Compound & Functional & Remark & Result \\
\hline
dissociation step *CH2C → *CH2 + *C on the (321) facet of Mo & rev-vdW-DF2 & - & C-C distance in the transition state (breaking bond) 2.18 Å; magnitude of the transition state's imaginary frequency (rigid slab) 384 cm-1; net Bader charge on the adsorbate in the transition state -1.53 e; zero-point correction to the forward barrier -0.09 eV \\
one W atom on free-standing monolayer 1T-PtSe2 with one Se vacancy in the upper face & rev-vdW-DF2 on r2SCAN+rVV10 geometries & the same calculation in r2SCAN+rVV10 missed its lab check; may not be converged & energy relative to the free atom (at the transition state for passing through) -3.20 eV \\